1. ordered In0.2Al0.8Sb0.2As0.8 [R3m, #160], (11-20) in-plane biaxial strain of +0.5%: TASK calculated smallest direct gap 1.791 eV
2. Na2HfO3 [C2/c, #15]: DFT (PBEsol) volume 14.7 Å³ per atom
3. ordered Hg0.2Zn0.8S0.2Se0.8 [R3m, #160], (10-10) in-plane biaxial strain of -1%: DFT (PBEsol) calculated band gap 0.21 eV
4. Nb2Mo3Al [R-3m, #166]: HSE06 hybrid DFT formation energy -0.13 eV per atom